Computed values

compound; case; theory; remark; isotropic ¹⁷O hyperfine constant a_iso [MHz]; ¹⁷O hyperfine tensor eigenvalue closest to zero [MHz]; ¹⁷O hyperfine tensor eigenvalue of second-largest magnitude [MHz]; ¹⁷O hyperfine coupling Azz (largest-magnitude principal value) [MHz]
a-InGaZnO (In:Ga:Zn = 2:1:1); "O atom (neighbours Zn at 1.94 Å (which has 4 O), In at 2.05 Å (4 O), In at 2.12 Å (5 O); 2.82 Å from the defect) at an O vacancy with one H 3.2 Å away (charge 0; as H on metal; the missing O was bonded to 2 Ga and 1 Zn; the metals nearest to the vacant site are Ga at 1.8 Å, In at 1.9 Å, Zn at 1.9 Å, Ga at 3.2 Å and Ga at 3.3 Å)"; LAK on r²SCAN geometries; "not checked against measurements; a learned potential made the glass; this form is never the stable one in HSE06"; -70.0; -54.0; -54.0; -101
a-InGaZnO (In:Ga:Zn = 2:1:3); "O atom (neighbours Zn at 2.06 Å (which has 4 O), In at 2.20 Å (5 O), In at 2.24 Å (5 O), In at 2.53 Å (6 O), In at 2.54 Å (6 O); 2.89 Å from the defect) at an O vacancy with one H 2.1 Å away (charge 0; as H on metal; the missing O was bonded to 2 In, 1 Ga and 1 Zn; the metals nearest to the vacant site are In at 1.7 Å, In at 1.8 Å, Ga at 2.5 Å, Zn at 2.6 Å and Zn at 3.2 Å)"; r2SCAN; "not checked against measurements; a learned potential made the glass; this form is never the stable one in HSE06"; -29.9; -19.7; -19.8; -50.0
amorphous InGaZnO4 generated with a cooling rate of 270 K/ps; "O atom (neighbours Ga at 1.85 Å (which has 4 O), Zn at 2.23 Å (5 O), In at 2.23 Å (3 O), In at 2.25 Å (5 O); 4.51 Å from the defect) at an O vacancy holding one H (charge 0; as H on metal; the missing O was bonded to 1 In and 3 Zn; nearest metals Zn at 1.9 Å, Zn at 2.1 Å, Zn at 2.3 Å, In at 2.5 Å and Ga at 3.7 Å)"; LAK on r²SCAN geometries; "not checked against measurements; a learned potential made the glass; the structure isn't a minimum in HSE06; this form is never the stable one in HSE06"; -101; -88.0; -88.0; -128
amorphous In-Ga-Zn oxide (In:Ga:Zn = 1:3:6); "O atom (neighbours Ga at 1.90 Å (which has 3 O), Zn at 1.97 Å (4 O), Zn at 2.09 Å (5 O), Zn at 2.20 Å (4 O); 2.43 Å from the defect) at an O vacancy with one H 2.3 Å away (charge 0; as H on metal; the missing O was bonded to 1 Ga and 2 Zn; the metals nearest to the vacant site are Ga at 1.7 Å, Zn at 1.8 Å, Zn at 2.2 Å, Zn at 2.6 Å and Ga at 3.2 Å)"; LAK on r²SCAN geometries; "not checked against measurements; a learned potential made the glass; this form is never the stable one in HSE06"; -7.8; -0.8; -1.6; -20.9
a-Ga-Zn-O (cation ratio Ga:Zn = 1:2); "O atom (neighbours Ga at 1.83 Å (which has 4 O), Zn at 1.93 Å (3 O), Zn at 2.05 Å (4 O); 3.37 Å from the defect) at an O vacancy with one H 2.9 Å away (charge 0; as H on metal; the missing O was bonded to 1 Ga and 3 Zn; the metals nearest to the vacant site are Zn at 1.7 Å, Zn at 1.9 Å, Ga at 3.4 Å, Zn at 3.4 Å and Ga at 3.6 Å)"; HSE06 on r²SCAN geometries; "not checked against measurements; a learned potential made the glass; this form is never the stable one in HSE06"; -32.8; -26.9; -27.1; -44.4
a-InGaZnO (In:Ga:Zn = 3:1:2); "O atom (neighbours Ga at 1.85 Å (which has 3 O), Zn at 1.99 Å (4 O), In at 2.22 Å (6 O); 2.9 Å from the defect) at an O vacancy with one H 3.6 Å away (charge 0; as H on metal; the missing O was bonded to 3 In and 1 Ga; the metals nearest to the vacant site are Zn at 1.7 Å, Ga at 1.8 Å, In at 2.5 Å, Zn at 2.9 Å and Zn at 3.5 Å)"; HSE06 on r²SCAN geometries; "not checked against measurements; a learned potential made the glass; this form is never the stable one in HSE06"; -52.4; -41.3; -41.9; -74.1